First-principles data

When half-Heusler YPdSb is calculated with the relaxation of a second structure type (r2SCAN), the calculated change of the functional's gap to the PbFCl-type form is -0.29 eV and the change of volume to the PbFCl-type form is -4.0 %.